{"compound": "PtAu3In2", "space_group": "C2/m", "system": "(100) surface, 19.0 Å film", "method": "GGA-PBEsol", "density of states N(E) averaged over approximately EF ± 0.2 eV [states/eV per atom]": 0.314}
{"compound": "Cu2GeS2Se", "space_group": "Imm2", "system": "(010) surface, 11.2 Å film", "method": "DFT-LDA", "density of states N(E) averaged over approximately EF ± 0.2 eV [states/eV per atom]": 0.041}
{"compound": "tetragonal Mg4Rh3Cu", "space_group": "I4/mmm", "system": "(100) surface plane, 10.9 Å film", "method": "HSE", "density of states N(E) averaged over approximately EF ± 0.2 eV [states/eV per atom]": 0.223}
{"compound": "Y2SbTe", "space_group": "R-3m", "system": "(11-20) surface, 6.5 Å film", "method": "GGA-PBEsol", "density of states N(E) averaged over approximately EF ± 0.2 eV [states/eV per atom]": 0.509}
{"compound": "CaY5Ru4", "space_group": "P4/mmm", "system": "(110) surface, 9.6 Å film", "method": "HSE", "density of states N(E) averaged over approximately EF ± 0.2 eV [states/eV per atom]": 0.610}
{"compound": "orthorhombic HfTaW2Si2", "space_group": "Fmm2", "method": "r2SCAN+SOC", "density of states N(E) averaged over approximately EF ± 0.2 eV [states/eV per atom]": 0.661}
{"compound": "monoclinic Y6AuAg5", "space_group": "P2/m", "system": "(001) surface plane, 7.6 Å film", "method": "BEEF-vdW", "remark": "doubtful", "density of states N(E) averaged over approximately EF ± 0.2 eV [states/eV per atom]": 1.104}
{"compound": "trigonal Au6GeBi2", "space_group": "P-3m1", "system": "(0001) surface plane, 12.3 Å film", "method": "DFT-LDA", "remark": "doubtful", "density of states N(E) averaged over approximately EF ± 0.2 eV [states/eV per atom]": 0.345}
{"compound": "orthorhombic TiPdP", "space_group": "Pnma", "system": "(001) surface plane, 7.3 Å film", "method": "MS-B86bl", "density of states N(E) averaged over approximately EF ± 0.2 eV [states/eV per atom]": 0.823}
{"compound": "tetragonal YRhPO", "space_group": "P4/nmm", "method": "MS-B86bl", "density of states N(E) averaged over approximately EF ± 0.2 eV [states/eV per atom]": 0.467}
{"compound": "tetragonal Y3Co2Zn", "space_group": "P4/mmm", "system": "(110) surface plane, 4.7 Å film", "method": "PBEsol+SOC", "density of states N(E) averaged over approximately EF ± 0.2 eV [states/eV per atom]": 1.190, "highest spin magnetic moment among all atomic sites [μ_B]": 0.476, "maximum absolute site-resolved orbital moment m_orb [μ_B]": 0.034}
{"compound": "tetragonal YMn2GeSi", "space_group": "I4mm", "system": "(100) surface plane, 5.8 Å film", "method": "HSE", "density of states N(E) averaged over approximately EF ± 0.2 eV [states/eV per atom]": 0.396, "spin polarization around the Fermi energy [%]": -0.93, "highest spin magnetic moment among all atomic sites [μ_B]": 3.687}